First-principles data

With HSE06 hybrid DFT, we obtain for CuGeI₃ in P3m1, No. 156 a calculated band gap of 1.46 eV.